According to r2SCAN meta-GGA, the trigonal AlGe2Si2As(10-11) surface (P3m1, trigonal) (remark: may be polar) has a surface energy of 1.23 J/m2.